Task: estimate the DFT-HSE06 result for a neutral Al vacancy (site 3 of 3) in Hf2CoAl8 (P4/mmm) (33-atom cell).
Answer: DOS within ~0.4 eV of E_F 0.294 states/eV per atom

Task: estimate the HSE03 result for a Cd substitutional on Zn in Zn₂AgMg₅ (I4/mcm) (with 12.5% cadmium).
Answer: DOS within ~0.4 eV of E_F 0.304 states/eV per atom

Q: What does r2SCAN+SOC give for Hf substituting for Zr in Sc2ZrAl6 (P6/mmm) (1 in 6)?
A: The DOS within ~0.4 eV of E_F is 0.344 states/eV per atom.

Q: What does DFT-HSE06 give for a neutral H interstitial in InMnGaF6 (P312) (27-atom cell)?
A: The calculated largest gap near E_F is 2.312 eV, the calculated highest occupied to lowest unoccupied eigenvalue gap is 1.292 eV, the net spin magnetization integrated over the cell is 14 Bohr magnetons and the largest on-site spin moment is 4.649 Bohr magnetons.

Task: estimate the r2SCAN+rVV10 result for Se substituting for Te (site 3 of 4) in Mo3VTe8 (P-6m2) (1 in 24).
Answer: calculated highest occupied to lowest unoccupied eigenvalue gap 0.076 eV

Task: estimate the DFT-PBEsol result for Cu4ZnCdAl2Te8 (Amm2).
Answer: DOS within ~0.4 eV of E_F 0.450 states/eV per atom and excess enthalpy over a mechanical mixture of I4̄2m Cu₂ZnAlTe₄ and I4̄2m Cu₂CdAlTe₄ 2.004 meV/atom

Q: What does DFT-PBEsol give for Ir₇CdV₈ (I4mm) (middle one of the dopant pairs) (remark: doubtful)?
A: The energy of the pair relative to the two isolated defects is 0.329 eV.

Q: What does DFT-HSE06 give for Pd substituting for Ag in AgCuAl3 (P-3m1) (1 in 8)?
A: The DOS within ~0.4 eV of E_F is 0.245 states/eV per atom.

Q: What does DFT-r2SCAN give for PtZr₂Ge₂ (100) (P4/mbm) (6.5 Å thick)?
A: The electron affinity χ is 3.49 eV.

Q: What does r2SCAN+rVV10 give for a neutral Mn interstitial in FrMnBr3 (P63/mmc) (30-atom cell) (remark: not the ground state)?
A: The net spin magnetization integrated over the cell is 33 Bohr magnetons and the largest on-site spin moment is 4.541 Bohr magnetons.

Q: What does DFT-PBEsol give for Ag₆GeSO₈ (I4₁/amd)?
A: The ΔE_f is -0.78 eV atom⁻¹.

Q: What does BEEF-vdW give for an In substitutional on Pt in AlCuPt₂ (P4/mmm) (1-in-16 replacement)?
A: The DOS within ~0.4 eV of E_F is 0.244 states/eV per atom.